| formula | symmetry | method | remark | energy of mixing from Na3Sb and Li3Sb in the P63/mmc structure [meV/atom] |
|---|---|---|---|---|
| NaLi2Sb | P63mc | WC | doubtful: it includes the strain energy of another functional's geometry | 26.90 |